Simulation summary

| Formula | Case | Theory | Remark | Result |
|---|---|---|---|---|
| bare (0001) surface of α-Al2O3 | Si atom (in SiH3; bonded to 3 H, and to O of the surface) of reacted SiH3Cl (split into SiH3 (on O) and Cl (on Al)), adsorption density 0.73 nm⁻² | r2SCAN+rVV10 | other products may be lower | shortest bond length Si-H 1.47 Å; longest bond length Si-H 1.50 Å; bond length Si-O (to the surface) 1.69 Å; height above the adsorbate-free surface's top heavy atom 1.7 Å |
| amorphous HfO2 with 6.7 OH groups/nm² | Si atom (bonded to 3 H and N) of intact adsorbed SiH3(NiPr2), adsorption density 0.84 nm⁻² | r2SCAN+rVV10 | one small patch, and a learned potential made the glass | shortest bond length Si-H 1.48 Å; longest bond length Si-H 1.51 Å; bond length Si-N 1.71 Å; height above the adsorbate-free surface's top heavy atom -0.8 Å |
| α-cristobalite SiO2(101) with 4.9 Q³ silanols/nm² | Si atom (in SiH2; bonded to 2 H, and to O and Si of the surface) of reacted SiH2 (turned into H3OSi (with OH from the slab, on Si)), adsorption density 0.61 nm⁻² | r2SCAN+rVV10 | other products may be lower | shortest bond length Si-H 1.48 Å; longest bond length Si-H 1.49 Å; bond length Si-O (to the surface) 1.66 Å; bond length Si-Si (to the surface) 2.35 Å; height above the adsorbate-free surface's top heavy atom 0.5 Å |
| clean Cu(111) | Si atom (bonded to 3 H and N, and to 2 Cu of the surface) of intact adsorbed SiH3(NiPr2), adsorption density 1.14 nm⁻² | r2SCAN+rVV10 | at best metastable, as a reacted form is lower | shortest bond length Si-H 1.49 Å; longest bond length Si-H 1.68 Å; bond length Si-N 1.74 Å; shortest bond length Si-Cu (to the surface) 2.34 Å; longest bond length Si-Cu (to the surface) 2.37 Å; height above the adsorbate-free surface's top heavy atom 2.0 Å |
| bare Co(0001) | Si atom (in H4Si2; bonded to 2 H and Si, and to 3 Co of the surface; one of 2 alike) of reacted Si2H6 (split into H4Si2 (on Co) and 2 × H (on Co)), coverage 1.19 per nm² | r2SCAN+rVV10 | other products may be lower | shortest bond length Si-H 1.49 Å; longest bond length Si-H 1.66 Å; bond length Si-Si 2.55 Å; shortest bond length Si-Co (to the surface) 2.27 Å; longest bond length Si-Co (to the surface) 2.29 Å; height above the adsorbate-free surface's top heavy atom 1.8 Å |
| amorphous InGaZnO4 with 6.9 OH groups/nm² | Si atom (bonded to 3 H and N, and to O of the surface) of intact adsorbed SiH3(NMe2), adsorption density 0.86 nm⁻² | r2SCAN+rVV10 | one small patch, and a learned potential made the glass; the surface is metastable, as it has a lower form; partly dissociated, with a bond stretched by over 18% | shortest bond length Si-H 1.49 Å; longest bond length Si-H 1.55 Å; bond length Si-N 2.07 Å; bond length Si-O (to the surface) 1.72 Å; height above the adsorbate-free surface's top heavy atom 0.1 Å |
| clean MgO(100) surface | Si atom (bonded to 3 H and N, and to O of the surface) of intact adsorbed SiH3(NiPr2), adsorption density 0.71 nm⁻² | r2SCAN+rVV10 | - | shortest bond length Si-H 1.54 Å; longest bond length Si-H 1.58 Å; bond length Si-N 1.76 Å; bond length Si-O (to the surface) 1.73 Å; height above the adsorbate-free surface's top heavy atom 1.9 Å |
| bare TiN(100) | Si atom (bonded to 3 H and N, and to N of the surface) of intact adsorbed trisilylamine, coverage 0.86 per nm² | r2SCAN+rVV10 | at best metastable, as a reacted form is lower | shortest bond length Si-H 1.50 Å; longest bond length Si-H 1.63 Å; bond length Si-N 1.83 Å; bond length Si-N (to the surface) 1.75 Å; height above the adsorbate-free surface's top heavy atom 1.8 Å |
| bare Ge(100) slab with p(2×2) dimer buckling | Si atom (in H8NSi3; bonded to 3 H and N; Si-N 1.72 Å) of reacted trisilylamine (split into H8NSi3 (on Ge) and H (on Ge)), adsorption density 0.78 nm⁻² | r2SCAN+rVV10 | other products may be lower | shortest bond length Si-H 1.48 Å; longest bond length Si-H 1.54 Å; height above the adsorbate-free surface's top heavy atom 2.1 Å |
| clean GaAs(110) surface | Si atom (in ClH2Si; bonded to 2 H and Cl, and to As of the surface) of reacted SiH2Cl2 (split into ClH2Si (on As) and Cl (on Ga)), adsorption density 0.74 nm⁻² | r2SCAN+rVV10 | other products may be lower | shortest bond length Si-H 1.48 Å; longest bond length Si-H 1.49 Å; bond length Si-Cl 2.08 Å; bond length Si-As (to the surface) 2.33 Å; height above the adsorbate-free surface's top heavy atom 1.4 Å |
| bare AlN(10-10) | Si atom (bonded to 2 H and 2 Cl) of intact adsorbed SiH2Cl2, coverage 1.08 per nm² | r2SCAN+rVV10 | at best metastable, as a reacted form is lower | shortest bond length Si-H 1.46 Å; longest bond length Si-H 1.47 Å; bond length Si-Cl 2.08 Å; height above the adsorbate-free surface's top heavy atom 2.9 Å |
| gaseous silanol (SiH3(OH)) | Si atom (bonded to 3 H and O), isolated molecule | r2SCAN+rVV10 | - | shortest bond length Si-H 1.48 Å; longest bond length Si-H 1.49 Å; bond length Si-O 1.65 Å |
| clean Ir(111) | Si atom (bonded to 2 H and 2 I) of intact adsorbed SiH2I2, adsorption density 0.98 nm⁻² | r2SCAN+rVV10 | at best metastable, as a reacted form is lower | shortest bond length Si-H 1.48 Å; longest bond length Si-H 1.49 Å; bond length Si-I 2.48 Å; height above the adsorbate-free surface's top heavy atom 3.5 Å |
| β-Si3N4 (0001) facet functionalized with NH2 at 6.0/nm² and NH at 6.0/nm² | Si atom (in H7HfIN3Si; bonded to 2 H, N and I) of the adsorbed product of the step Hf-N-H* + SiH2I2 → Hf-N-SiH2I* + HI (earlier: HfCl4 binds at N-H and loses Cl as HCl, then NH3 replaces the grafted group's Cl with NH2, releasing HCl (three times)), adsorption density 0.67 nm⁻² | r2SCAN+rVV10 | the product may have lower forms | shortest bond length Si-H 1.47 Å; longest bond length Si-H 1.49 Å; bond length Si-N 1.68 Å; bond length Si-I 2.55 Å; height above the adsorbate-free surface's top heavy atom 3.2 Å |